{"formula": "vitreous ZrO2", "case": "one Kr atom, lowest-energy site in one cell, centered 2.26 Å from the nearest atom of the pristine glass, shortest contact Kr–O 2.53 Å", "xc": "PBE0-D3(BJ) on r²SCAN+rVV10 geometries", "remark": "not checked against measurements; a learned potential made the glass; bonds of the glass change", "solution energy (from the free gas, negative if bound) [eV]": 1.84}
{"formula": "Ru_i in a-SiOCN:H (11% H)", "case": "q = +1, midgap Fermi level, mean over the most stable site in each supercell", "xc": "PBEsol on r²SCAN geometries", "remark": "not checked against measurements; the glass is a bond-switching model; this method may prefer other sites", "solution energy (against bulk Ru) [eV]": 4.58, "solution energy (against a free Ru atom) [eV]": -3.19}
{"formula": "amorphous Ta2O5 with one added Mo atom", "case": "q = +3, midgap Fermi level, mean over the most stable site in each supercell", "xc": "DD-PBE0 on r²SCAN geometries", "remark": "not checked against measurements; a learned potential made the glass", "solution energy (against a free Mo atom) [eV]": -6.80}
{"formula": "W", "sg": "Im-3m", "case": "Cl trapped at a vacancy, Cl next to 9 W, including the vacancy's formation, Cl taken from HCl with release of H2", "xc": "RPBE on rescaled r²SCAN geometries", "remark": "not checked against measurements", "solution energy (without zero-point energy) [eV]": 5.45, "solution energy (with zero-point energy from r2SCAN) [eV]": 5.44}
{"formula": "TiN", "sg": "Fm-3m", "case": "Ag on Ti's site", "xc": "r2SCAN", "remark": "not checked against measurements", "solution energy (against bulk Ag and bulk Ti) [eV]": 6.69}
{"formula": "amorphous Hf41Si11N48 with one added W atom", "case": "relaxed from the largest voids, site-averaged", "xc": "PBEsol on r²SCAN geometries", "remark": "not checked against measurements; a learned potential made the glass", "solution energy (against bulk W) [eV]": 1.38}
{"formula": "tetragonal TiAl3", "sg": "I4/mmm", "case": "Co atom occupying an Al lattice site, most favorable crystallographically distinct site, rich conditions limited only by the pure elements or spontaneous vacancies, no other intermetallics or compounds included", "xc": "r2SCAN", "remark": "not checked against measurements", "solution energy (Ti-rich, Co from bulk Co) [eV]": 0.39, "solution energy (Al-rich, Co from bulk Co) [eV]": 0.97}
{"formula": "7 at.% F-doped silica glass (SiOF) modeled as Si36F8O68", "case": "one HF molecule, lowest-energy site in one cell, centered 2.61 Å from the nearest atom of the pristine glass, shortest contact H–O 1.71 Å", "xc": "rev-vdW-DF2 on r²SCAN+rVV10 geometries", "remark": "not checked against measurements; the glass is a bond-switching model", "solution energy (from the free gas, negative if bound) [eV]": -0.37}
{"formula": "vitreous AlN", "case": "one N2 molecule, lowest-energy site in one cell, centered 2.11 Å from the nearest atom of the pristine glass, shortest contact N–Al 1.90 Å", "xc": "rev-vdW-DF2 on r²SCAN+rVV10 geometries", "remark": "not checked against measurements; a learned potential made the glass; for the intact gas, which may also react with the glass; the gas is partly an ion, which semilocal DFT favours", "solution energy (from the free gas, negative if bound) [eV]": 2.40}
{"formula": "Si40O70 model of amorphous SiOₓ with x = 1.75", "case": "one H2 molecule, lowest-energy site in one cell, centered 3.04 Å from the nearest atom of the pristine glass, shortest contact H–O 2.78 Å", "xc": "r²SCAN on r²SCAN+rVV10 geometries", "remark": "not checked against measurements; the glass is a bond-switching model", "solution energy (from the free gas, negative if bound) [eV]": -0.04}
{"formula": "cubic NbC", "sg": "Fm-3m", "case": "W interstitial defect", "xc": "optB86b-vdW on r²SCAN geometries", "remark": "not checked against measurements", "solution energy (against bulk W) [eV]": 10.18}
{"formula": "low-density amorphous SiO2 network", "case": "one triplet O2 molecule, lowest-energy interstitial site of one cell, centre 3.03 Å from the nearest pristine host atom, shortest nonbonded contact O···O 3.07 Å", "xc": "r²SCAN on r²SCAN+rVV10 geometries", "remark": "not checked against measurements; the glass is a bond-switching model; the search can miss sites where the gas takes an electron or reacts", "solution energy (from the free gas, negative if bound) [eV]": -0.11}
{"formula": "Al3Sc", "sg": "Pm-3m", "case": "La on Sc's site", "xc": "optB86b-vdW on r²SCAN geometries", "remark": "not checked against measurements", "solution energy (against bulk La and bulk Sc) [eV]": 1.19}
{"formula": "RuAl", "sg": "Pm-3m", "case": "Au on Ru's site, rich limits set by the pure elements or spontaneous vacancies, ignoring other compounds", "xc": "r2SCAN", "remark": "not checked against measurements", "solution energy (Ru-rich, Au from bulk Au) [eV]": -0.23, "solution energy (Al-rich, Au from bulk Au) [eV]": -1.65}
{"formula": "single In impurity in organosilicate low-k glass (SiCOH) with one methyl group for each three Si", "case": "charge state q = 0, lowest-energy site per supercell, averaged over supercells", "xc": "PBEsol on r²SCAN geometries", "remark": "not checked against measurements; the glass is a bond-switching model", "solution energy (against bulk In) [eV]": 2.41, "solution energy (against a free In atom) [eV]": -0.31}
{"formula": "OSG (SiCOH) with a Si-CH2-Si to Si-O-Si ratio of 1:3 (Si32C16O48H32 cell)", "case": "one He atom, lowest-energy site in one cell, centered 3.18 Å from the nearest atom of the pristine glass, shortest contact He–O 3.17 Å", "xc": "PBE0-D3(BJ) on r²SCAN+rVV10 geometries", "remark": "not checked against measurements; the glass is a bond-switching model", "solution energy (from the free gas, negative if bound) [eV]": -0.04}